DFT results

Hf2SnSiO8 (space group Pmm2) by PBE (remark: doubtful) -> hole mass (harmonic mean over directions) 2.442 m_e
AlInGa4P3As3 (space group P1) by PBEsol -> hole mass (harmonic mean over directions) 0.144 m_e, shear modulus (Hill average) 42.71 GPa, Young's modulus (Hill average) 107.4 GPa, highest zone-centre vibration of the computed cell 395.0 cm⁻¹, energy of mixing from In2Ga4P3As3 and Al2Ga4P3As3 in the P1 structure 8.261 meV/atom, Poisson's ratio (Hill average) 0.258